Calculated properties

p-chloranil (C6Cl4O2)
functional: GAM
remark: doubtful
hole mass (harmonic mean over directions): 2.846 m_e

alpha-quartz GeO2 (P3_121, no. 152), uniaxial [1-100] strain of +0.75%
functional: DFT (r2SCAN)
energy relative to the unstrained cell: 0.046 meV/atom
uniaxial stress, positive in tension: 0.372 GPa

ZnRh7 (Fm-3m, no. 225)
functional: HSE12
remark: doubtful
density of states within about 0.2 eV of the Fermi level: 0.543 states/eV per atom

UPd2Ga2 (I4/mmm, no. 139)
functional: DFT (LDA)
net magnetic moment: 0.00 μB per atom